formula; system; functional; remark; result
α-cristobalite SiO2(101) slab with 4.9 single Si–OH groups per square nanometer of surface; "reaction O-Ti(C5H5)(NMe2)2* + NH3 → O-Ti(C5H5)(NH2)(NMe2)* + HNMe2 (co-reactant's ligand exchange; following O-H* + TiCp(NMe2)3 → O-Ti(C5H5)(NMe2)2* + HNMe2; the grafted Ti is bonded to one O of the surface), 1.63 nm² cell"; r2SCAN+rVV10; -; "ΔZPE‡ relative to the adsorbed pre-reaction complex -0.02 eV; change in zero-point energy from the separated reactants to the transition state 0.08 eV; ZPE(adsorbed pre-reaction complex) − ZPE(separated reactants) 0.10 eV; zero-point energy correction to the reaction energy (separated reactants to separated products) 0.03 eV"
β-Si3N4(0001) with 6.0 NH2 and 6.0 NH per nm²; "reaction N-ZrCl2(NH2)* + NH3 → N-ZrCl(NH2)2* + HCl (co-reactant's ligand exchange; following N-H* + ZrCl4 → N-ZrCl3* + HCl and then N-ZrCl3* + NH3 → N-ZrCl2(NH2)* + HCl; the grafted Zr is bonded to one N and three NH2 of the surface), 1.50 nm² cell"; r2SCAN+rVV10; -; "ΔZPE‡ relative to the adsorbed pre-reaction complex -0.06 eV; change in zero-point energy from the separated reactants to the transition state 0.00 eV; ZPE(adsorbed pre-reaction complex) − ZPE(separated reactants) 0.06 eV; zero-point energy correction to the reaction energy (separated reactants to separated products) -0.10 eV"
fluorinated monoclinic ZrO2(-111), with 18.0 F per nm²; "ligand transfer F* + SiCl4 → Cl* + SiFCl3, which hands Cl to a top Zr atom (originally bonded to 5 F and 3 O; already with 1 Cl in place of as many F), 1.33 nm² cell"; r2SCAN+rVV10; "the starting surface has a lower form; the surface is metastable, as it has a lower form"; "change in zero-point energy from the adsorbed state to the transition state 0.00 eV; ZPVE correction to the saddle-point energy relative to isolated reactants 0.02 eV; zero-point energy change upon adsorption prior to reaction 0.01 eV"
amorphous Ta2O5 surface bearing 4.7 OH groups per nm²; "reaction O-H* + O-Zr(C5H5)(NMe2)2* → (O)2Zr(C5H5)(NMe2)* + HNMe2 (later ligand exchange; following O-H* + ZrCp(NMe2)3 → O-Zr(C5H5)(NMe2)2* + HNMe2; the grafted Zr is bonded to one O of the surface; one surface proton has also moved), 1.27 nm² cell"; r2SCAN+rVV10; "one patch of a glass that a learned potential made; the saddle covers only a later part of the step; the saddle may be that of another motion; the starting surface has a lower form"; ZPVE correction to the barrier height, referenced to the path's starting point 0.00 eV
tetragonal SrTiO3(001) exposing a bare TiO2 surface plane; etch step CHF3(g) → CHF2 (on 1 O and 1 Ti) + F (on 1 Ti) (CHF3 breaking its C-F bond), 1.21 nm² cell; r2SCAN+rVV10; -; "change in zero-point energy from the adsorbed state to the transition state -0.06 eV; ZPVE correction to the saddle-point energy relative to isolated reactants -0.03 eV; zero-point energy change upon adsorption prior to reaction 0.03 eV; zero-point vibrational energy correction to the reaction energy, separated reactants to product 0.02 eV"
TiN(111) with Ti termination, clean; etch step CHF3(g) → CHF2 (on 3 Ti) + F (on 3 Ti) (CHF3 breaking its C-F bond), 0.93 nm² cell; r2SCAN+rVV10; r2SCAN+rVV10's magnetism here may be an artefact; "change in zero-point energy from the adsorbed state to the transition state -0.06 eV; ZPVE correction to the saddle-point energy relative to isolated reactants -0.06 eV; zero-point energy change upon adsorption prior to reaction 0 eV"
InF3(01-12) surface; ligand transfer F* + SiCl3(CH3) → Cl* + SiFCl2(CH3), which hands Cl to a top In atom (originally bonded to 6 F), 1.17 nm² cell; r2SCAN+rVV10; -; "change in zero-point energy from the adsorbed state to the transition state -0.01 eV; ZPVE correction to the saddle-point energy relative to isolated reactants 0.01 eV; zero-point energy change upon adsorption prior to reaction 0.03 eV; zero-point energy correction to the reaction energy, from separated reactants to separated products 0.01 eV"
H-covered InN(0001); "reaction NH3(g) + H* → NH2* + H2(g) (exchange with a surface group; the molecule's H atom bonds to the surface group's H atom, and the rest of the molecule stays on the surface) at a surface In atom, H on three top atoms in four, 1.30 nm² cell"; r2SCAN+rVV10; "the saddle covers only a later part of the step; the saddle may be that of another motion"; "ΔE_ZPE of the intrinsic activation barrier (adsorbed state → TS) -0.14 eV; ΔE_ZPE of the TS with respect to the separated reactants -0.03 eV"
clean cobalt (0001) surface; "reaction Br* + H* → HBr (ligand's removal by adsorbed hydrogen; following HBr → Br* + H*), 0.84 nm² cell"; r2SCAN+rVV10; -; "change in activation barrier due to zero-point energy -0.05 eV; zero-point energy correction to the reaction energy to the separated products -0.04 eV"
α-AlF3(01-12) at its sixfold-coordinated site; ligand transfer F* + Ga(NMe2)3 → NMe2* + GaF(NMe2)2, which hands NMe2 to a top Al atom (originally bonded to 6 F), 1.92 nm² cell; r2SCAN+rVV10; the saddle may be that of another motion; "change in zero-point energy from the adsorbed state to the transition state -0.07 eV; ZPVE correction to the saddle-point energy relative to isolated reactants 0.04 eV"
Ge(100)-(2×1) with H-Ge-Ge-H surface dimers; reaction Ge-H* + Ti(NMe2)4 → Ge-Ti(NMe2)3* + HNMe2 (ligand exchange on a hydrogen-ended surface), 1.28 nm² cell; r2SCAN+rVV10; -; "ΔE_ZPE of the intrinsic activation barrier (adsorbed state → TS) -0.03 eV; ΔE_ZPE of the TS with respect to the separated reactants -0.02 eV; ZPE shift of the initial-state adsorption energy (before reaction) 0.02 eV; zero-point energy correction to the reaction energy from the separated reactants to the separated products 0.12 eV"
3C-SiC(001)-2×1 with H on all other surface sites; "reaction PH2* → PH* + H* (decomposition of an adsorbed fragment; the group's H moves to a surface Si atom that is bonded to its site) at the two atoms of one dimer (Si-PH2 and bare Si), 1.52 nm² cell"; r2SCAN+rVV10; the reference surface relaxed to a lower form; "change in activation barrier due to zero-point energy -0.12 eV; zero-point vibrational energy (ZPVE) correction to the reaction energy -0.03 eV"
fluorinated wurtzite ZnO(10-10), with 11.9 F per nm²; "ligand transfer F* + BCl3 → Cl* + BFCl2, which hands Cl to a top Zn atom (originally bonded to 4 F and 1 O; already with 1 Cl in place of as many F), 1.34 nm² cell"; r2SCAN+rVV10; "the saddle covers only part of the step; the surface is metastable, as it has a lower form"; "ΔE_ZPE for the forward barrier, taken from the beginning of the path -0.01 eV; ZPVE correction to the saddle-point energy relative to isolated reactants 0.01 eV"
monoclinic HfO2(-111), bare; reaction SiH3(NSi2H6) → SiH3* + NSi2H6* (dissociative adsorption), 1.31 nm² cell; r2SCAN+rVV10; -; "ΔZPE‡ relative to the adsorbed pre-reaction complex -0.05 eV; change in zero-point energy from the separated reactants to the transition state 0.00 eV; ZPE(adsorbed pre-reaction complex) − ZPE(separated reactants) 0.05 eV; zero-point energy correction to ΔE_rxn (separated reactants → product) 0.02 eV"
glassy ZrF4; ligand transfer F* + Hhfac → hfac* + HF, which hands hfac to a top Zr atom (originally bonded to 6 F), 1.39 nm² cell; r2SCAN+rVV10; "one site of one small amorphous model; the saddle may be that of another motion"; "change in zero-point energy from the adsorbed state to the transition state -0.06 eV; ZPVE correction to the saddle-point energy relative to isolated reactants -0.04 eV"
AlN(10-10), with one NH2 on each top Al and one H on each top N; "reaction N-H* + Si2Cl6 → N-Si(SiCl3)Cl2* + HCl (first ligand exchange; SiCl3 = trichlorosilyl), 0.93 nm² cell"; r2SCAN+rVV10; the saddle may be that of another motion; "ΔZPE‡ relative to the adsorbed pre-reaction complex -0.04 eV; change in zero-point energy from the separated reactants to the transition state 0.04 eV"
Si(100)-(2×1), with one H on each dimer atom; etch step I(g) → I (on its neighbour Si), with the surface's Si-Si (the named bond) parted, and Si-H formed (the first reaction of I• near the Si-Si dimer bond of (*Si)2(*SiH)SiI), 1.18 nm² cell; r2SCAN+rVV10; "the etchant has already bound at the start; the saddle may be that of another motion"; ΔE_ZPE for the forward barrier, taken from the beginning of the path -0.01 eV
hydroxylated bixbyite In2O3(111) surface with a bridging OH density of 3.4 nm⁻²; reaction O-H* + GaCl3 → O-GaCl2* + HCl (first ligand exchange), 1.78 nm² cell; r2SCAN+rVV10; "other bonds change too; the saddle covers only part of the step"; "ΔE_ZPE of the intrinsic activation barrier (adsorbed state → TS) -0.09 eV; ΔE_ZPE of the TS with respect to the separated reactants -0.04 eV"
Cu2O(111) (clean surface); "etch step *Cu + *OH + HBr(g) → *Cu-Br + H2O(g) (HBr turning OH into H2O; once the site has reacted with 1 HBr), 1.24 nm² cell"; r2SCAN+rVV10; "the saddle covers only a later part of the step; the surface is metastable, as it has a lower form"; "vibrational zero-point correction to ΔE‡ with respect to the pre-reaction adsorption complex -0.01 eV; ΔE_ZPE of the transition state vs. separated reactants -0.01 eV"
unpassivated InAs(110) surface; "etch step (*AsH)(*Cl)InCl2 → the surface without it + InCl3(g) (InCl3 leaving; once the site has reacted with 3 HCl), 1.57 nm² cell"; r2SCAN+rVV10; "it's only for a move to another site; the saddle may be that of another motion"; change in zero-point energy from initial state to transition state -0.02 eV
GaAs(110) (clean surface); "etch step *Ga + *AsH2 + HBr(g) → *Ga-Br + AsH3(g) (HBr turning AsH2 into AsH3; once the site has reacted with 2 HBr), 1.35 nm² cell"; r2SCAN+rVV10; -; "vibrational zero-point correction to ΔE‡ with respect to the pre-reaction adsorption complex -0.03 eV; ΔE_ZPE of the transition state vs. separated reactants -0.01 eV; zero-point energy term in the adsorption energy of the pre-reaction complex 0.02 eV; zero-point energy correction to the reaction energy from separated reactants to separated products 0.02 eV"
H/Ge(001)-(2×1); "reaction SiH3CH3(g) + H* → SiH2CH3* + H2(g) (exchange with a surface group; the two bonds swap partners) at a surface Sn atom next to Ge, 2.56 nm² cell"; r2SCAN+rVV10; -; "ΔE_ZPE of the intrinsic activation barrier (adsorbed state → TS) -0.03 eV; ΔE_ZPE of the TS with respect to the separated reactants 0.00 eV; ZPE shift of the initial-state adsorption energy (before reaction) 0.03 eV; zero-point energy correction to the reaction energy from the separated reactants to the separated products -0.09 eV"
pristine GaP(110); "reaction H2S(g) → SH* + H* (dissociative adsorption; SH goes to the Ga atom and H to the P atom) at two bonded surface atoms (bare Ga and bare P), 1.25 nm² cell"; r2SCAN+rVV10; -; "ΔZPE‡ relative to the adsorbed pre-reaction complex -0.08 eV; change in zero-point energy from the separated reactants to the transition state -0.02 eV; ZPE(adsorbed pre-reaction complex) − ZPE(separated reactants) 0.06 eV; zero-point energy correction to ΔE_rxn (separated reactants → product) 0.06 eV"